Formula	Case	Functional	Remark	ΔH_298K for the reaction [eV]
reaction Ni(tmeda)Cl2(g) + CH3CH(CH3)OH(g) → Ni(s) + tmeda(g) + CH3C(CH3)O(g) + 2 HCl(g)	tmeda: tetramethylethylenediamine	CCSD(T) with measured sublimation enthalpies	-	2.10
the reaction 2 Ni(dmap)2(g) + 13 AlH(CH3)2(g) → Ni2Al3(s) + 4 Al(dmap)(CH3)2(g) + 6 Al(CH3)3(g) + 13/2 H2(g)	dmap: 1-dimethylamino-2-propoxide	CCSD(T) with measured sublimation enthalpies and rev-vdW-DF2's formation energy of the solid	-	-16.42
the reaction Ir(hfac)(CO)2(g) + 5/2 O2(g) → Ir(s) + 5/2 CF2O(g) + 2 CO2(g) + 5/2 CO(g) + HF(g)	hfac: hexafluoroacetylacetonate	ωB97M(2) with measured sublimation enthalpies	the same calculation in ωB97M-V missed its lab check	-9.26
reaction 5 Ti(CH3)2Cp2(g) + 9 SiH2I2(g) → Ti5Si3(s) + 10 CpH(g) + 6 SiHI3(g) + 5 C2H4(g) + 6 H2(g)	-	CCSD(T) with measured sublimation enthalpies and rev-vdW-DF2's formation energy of the solid	-	7.49
reaction Cu(hfac)(cod)(g) + 3/8 Si2H6(g) → Cu(s) + 3/4 SiH3OC(CF3)(CHC(CF3)(O))(g) + 5/8 cyclo[CH2CHCHCH2CHCHCHCH](g) + 3/8 cyclo[CHCHCHCHCHCHCHCH](g) + 3/8 C2H4(g) + 1/2 CO(g) + 3/2 HF(g)	cod: 1,5-cyclooctadiene, hfac: hexafluoroacetylacetonate	ωB97M-V with measured sublimation enthalpies	this method missed its lab check	0.86
reaction Mo(CH2CHCH2)Cp(CO)2(g) + 1/5 NH3(g) → Mo(s) + 13/5 CH2CCH2(g) + 1/5 HCN(g) + 2 CO(g)	-	ωB97M-V with measured sublimation enthalpies	this method missed its lab check	4.11
reaction Pt(CH3)2(CO)2(g) + 3/2 N2H4(g) → Pt(s) + 2 CO(g) + 2 H2(g) + 3/2 N2(g) + 2 CH4(g)	-	ωB97M(2) with measured sublimation enthalpies	the same calculation in ωB97M-V missed its lab check	-2.72
the reaction Ru(CH2CHCHCH2)(PhEt)(g) + 13 O2(g) → Ru(s) + 12 CO2(g) + 6 H2(g) + 2 H2O(g)	PhEt: ethylbenzene	CCSD(T) with measured sublimation enthalpies	-	-55.59